Simulation summary

1. SrCu (space group P63/mmc): r2SCAN+rVV10 real dielectric function ε1(633 nm) -9.7, imaginary part of the dielectric constant at a wavelength of 633 nm 6.9
2. Y2ScPt7P3 (space group I-4m2): r2SCAN real dielectric function ε1(633 nm) 7.9, imaginary part of the dielectric constant at a wavelength of 633 nm 22